We ran r²SCAN+rVV10 on the TaNi3(010)/cubic CdS(110) interface and found that its shortest distance across is 2.17 Å and its interface dipole is 0.23 eV.